{"compound": "CuGaTe2", "space_group": "P3m1", "method": "HSE06 with spin–orbit coupling", "undoped conductivity σ along lattice vector a divided by scattering time τ at 300 K [×10¹⁸ per Ω m s]": 5.6, "undoped conductivity σ along lattice vector a divided by scattering time τ at 600 K [×10¹⁸ per Ω m s]": 9.4, "undoped conductivity σ along lattice vector a divided by scattering time τ at 900 K [×10¹⁸ per Ω m s]": 15, "undoped electrical conductivity over relaxation time along the c axis at 300 K [×10¹⁸ per Ω m s]": 5.3, "undoped electrical conductivity over relaxation time along the c axis at 600 K [×10¹⁸ per Ω m s]": 7.9, "undoped electrical conductivity over relaxation time along the c axis at 900 K [×10¹⁸ per Ω m s]": 10}
{"compound": "2H-WSe2", "space_group": "P63/mmc", "method": "HSE06 with spin–orbit coupling", "undoped conductivity σ along lattice vector a divided by scattering time τ at 600 K [×10¹⁸ per Ω m s]": 1.5e-05, "undoped electrical conductivity over relaxation time along the c axis at 600 K [×10¹⁸ per Ω m s]": 9.8e-06}
{"compound": "α-vanadium pentoxide", "space_group": "Pmmn", "method": "r²SCAN with spin–orbit coupling", "undoped conductivity σ along lattice vector a divided by scattering time τ at 900 K [×10¹⁸ per Ω m s]": 3.7e-05, "undoped electrical conductivity over relaxation time along the c axis at 900 K [×10¹⁸ per Ω m s]": 5.1e-05}
{"compound": "YRbTe2", "space_group": "P6_3/mmc", "method": "r²SCAN with spin–orbit coupling", "undoped conductivity σ divided by scattering time τ at 600 K [×10¹⁸ per Ω m s]": 1e-05}
{"compound": "AgRb2AsS4", "space_group": "P-1", "method": "r²SCAN with spin–orbit coupling", "σ/τ (undoped, best-conducting axis, 900 K) [×10¹⁸ per Ω m s]": 0.00014, "undoped electrical conductivity over relaxation time along the second principal axis at 900 K [×10¹⁸ per Ω m s]": 3.9e-05, "undoped σ/τ along the least conducting axis at 900 K [×10¹⁸ per Ω m s]": 1.8e-05}
{"compound": "tetradymite (Bi2Te2S)", "space_group": "R-3m", "method": "r²SCAN with spin–orbit coupling", "remark": "The undoped crystal's own electrons and holes change the coefficient by 10 μV/K or more up to 10¹⁸ per cm³ at 300 K, up to 10¹⁹ at 600 K and up to 10²⁰ at 900 K, and the second set's often at heavier doping and lower temperature too. Those values, of which some even have their sign reversed, hang on the gap, and on giving electrons and holes the same relaxation time. r2SCAN usually makes a gap too narrow. HSE06 gives these bands a gap of 0.18 eV", "undoped electrical conductivity over relaxation time along the c axis at 600 K [×10¹⁸ per Ω m s]": 0.20}
{"compound": "Bi2Ge3Se6", "space_group": "R3m", "method": "HSE06 with spin–orbit coupling", "undoped electrical conductivity over relaxation time along the c axis at 300 K [×10¹⁸ per Ω m s]": 16, "undoped electrical conductivity over relaxation time along the c axis at 600 K [×10¹⁸ per Ω m s]": 14, "undoped electrical conductivity over relaxation time along the c axis at 900 K [×10¹⁸ per Ω m s]": 14}
{"compound": "Zn2CuSr2P3", "space_group": "P6_3/mmc", "method": "HSE06 with spin–orbit coupling", "undoped electrical conductivity over relaxation time along the c axis at 600 K [×10¹⁸ per Ω m s]": 0.0017}
{"compound": "Ca2SrPN", "space_group": "P4/mmm", "method": "HSE06 with spin–orbit coupling", "undoped conductivity σ along lattice vector a divided by scattering time τ at 600 K [×10¹⁸ per Ω m s]": 1.9e-05, "undoped conductivity σ along lattice vector a divided by scattering time τ at 900 K [×10¹⁸ per Ω m s]": 0.0018, "undoped electrical conductivity over relaxation time along the c axis at 600 K [×10¹⁸ per Ω m s]": 7.5e-05, "undoped electrical conductivity over relaxation time along the c axis at 900 K [×10¹⁸ per Ω m s]": 0.0059}
{"compound": "Mo2CuSbO8", "space_group": "C2/c", "method": "r²SCAN with spin–orbit coupling", "remark": "The undoped crystal's own electrons and holes change the coefficient by 10 μV/K or more up to 10¹⁹ per cm³ at 600 K and up to 10²⁰ at 900 K, and the second set's often at heavier doping and lower temperature too. Those values, of which some even have their sign reversed, hang on the gap, and on giving electrons and holes the same relaxation time. r2SCAN usually makes a gap too narrow. HSE06 gives these bands a gap of 1.51 eV; The holes are so heavy that they may hop rather than move in bands, which the calculation assumes", "undoped σ/τ along the least conducting axis at 600 K [×10¹⁸ per Ω m s]": 0.0019, "undoped σ/τ along the least conducting axis at 900 K [×10¹⁸ per Ω m s]": 0.030}
{"compound": "MoLu2O6", "space_group": "C2/c", "method": "r²SCAN with spin–orbit coupling", "undoped conductivity σ divided by scattering time τ at 900 K [×10¹⁸ per Ω m s]": 3.9e-05}
{"compound": "In2SrN2", "space_group": "P6_3/mmc", "method": "r²SCAN with spin–orbit coupling", "remark": "The undoped crystal's own electrons and holes change the coefficient by 10 μV/K or more up to 10¹⁹ per cm³ at 900 K, and the second set's often at heavier doping and lower temperature too. Those values hang on the gap, and on giving electrons and holes the same relaxation time. r2SCAN usually makes a gap too narrow. HSE06 gives these bands a gap of 1.12 eV", "undoped conductivity σ along lattice vector a divided by scattering time τ at 300 K [×10¹⁸ per Ω m s]": 6.2e-06, "undoped electrical conductivity over relaxation time along the c axis at 300 K [×10¹⁸ per Ω m s]": 1.8e-05}
{"compound": "GeIrTe", "space_group": "P21/c", "method": "HSE06 with spin–orbit coupling", "undoped σ/τ along the least conducting axis at 600 K [×10¹⁸ per Ω m s]": 1.4e-05}
{"compound": "CdAg4Ge2S7", "space_group": "Cc", "method": "r²SCAN with spin–orbit coupling", "remark": "The undoped crystal's own electrons and holes change the coefficient by 10 μV/K or more up to 10¹⁸ per cm³ at 900 K, and the second set's often at heavier doping and lower temperature too. Those values hang on the gap, and on giving electrons and holes the same relaxation time. r2SCAN usually makes a gap too narrow. HSE06 gives these bands a gap of 1.85 eV", "undoped conductivity σ divided by scattering time τ at 600 K [×10¹⁸ per Ω m s]": 0.00012}
{"compound": "Ca4SbAsO", "space_group": "I4mm", "method": "r²SCAN with spin–orbit coupling", "undoped conductivity σ divided by scattering time τ at 600 K [×10¹⁸ per Ω m s]": 5.7e-06}
{"compound": "As2Te2Se", "space_group": "R-3m", "method": "HSE06 with spin–orbit coupling", "undoped conductivity σ along lattice vector a divided by scattering time τ at 300 K [×10¹⁸ per Ω m s]": 1.9e-05, "undoped electrical conductivity over relaxation time along the c axis at 300 K [×10¹⁸ per Ω m s]": 6.2e-06}
{"compound": "PdBa2F6", "space_group": "Cmce", "method": "r²SCAN with spin–orbit coupling", "remark": "The holes are so heavy that they may hop rather than move in bands, which the calculation assumes", "undoped electrical conductivity over relaxation time along the b axis at 900 K [×10¹⁸ per Ω m s]": 8.4e-06, "undoped electrical conductivity over relaxation time along the c axis at 900 K [×10¹⁸ per Ω m s]": 8.4e-06}
{"compound": "PbS (lead sulfide)", "space_group": "Cmcm", "method": "HSE06 with spin–orbit coupling", "undoped electrical conductivity over relaxation time along the b axis at 600 K [×10¹⁸ per Ω m s]": 2.3e-05}
{"compound": "BaAsS2", "space_group": "P21/c", "method": "HSE06 with spin–orbit coupling", "σ/τ (undoped, best-conducting axis, 900 K) [×10¹⁸ per Ω m s]": 0.00010, "undoped electrical conductivity over relaxation time along the second principal axis at 900 K [×10¹⁸ per Ω m s]": 4.8e-05, "undoped σ/τ along the least conducting axis at 900 K [×10¹⁸ per Ω m s]": 2e-05}
{"compound": "CuLa3GeS7", "space_group": "P6_3", "method": "r²SCAN with spin–orbit coupling", "undoped conductivity σ divided by scattering time τ at 900 K [×10¹⁸ per Ω m s]": 2.6e-05}
{"compound": "marcasite-type FeSe2", "space_group": "Pnnm", "method": "HSE06 with spin–orbit coupling", "undoped conductivity σ along lattice vector a divided by scattering time τ at 900 K [×10¹⁸ per Ω m s]": 0.00039, "undoped electrical conductivity over relaxation time along the b axis at 900 K [×10¹⁸ per Ω m s]": 0.00033, "undoped electrical conductivity over relaxation time along the c axis at 900 K [×10¹⁸ per Ω m s]": 0.00062}
{"compound": "Ruddlesden-Popper Zr2Ba3S7", "space_group": "I4/mmm", "method": "HSE06 with spin–orbit coupling", "undoped conductivity σ divided by scattering time τ at 600 K [×10¹⁸ per Ω m s]": 6.8e-05, "undoped conductivity σ divided by scattering time τ at 900 K [×10¹⁸ per Ω m s]": 0.0068}
{"compound": "Hf3Ba4S10", "space_group": "I4/mmm", "method": "HSE06 with spin–orbit coupling", "undoped electrical conductivity over relaxation time along the c axis at 900 K [×10¹⁸ per Ω m s]": 6.8e-05}
{"compound": "AlCuLa2S5", "space_group": "Cmc2_1", "method": "r²SCAN with spin–orbit coupling", "undoped conductivity σ along lattice vector a divided by scattering time τ at 600 K [×10¹⁸ per Ω m s]": 1.3e-05, "undoped electrical conductivity over relaxation time along the b axis at 600 K [×10¹⁸ per Ω m s]": 7.8e-06, "undoped electrical conductivity over relaxation time along the c axis at 600 K [×10¹⁸ per Ω m s]": 8.1e-06}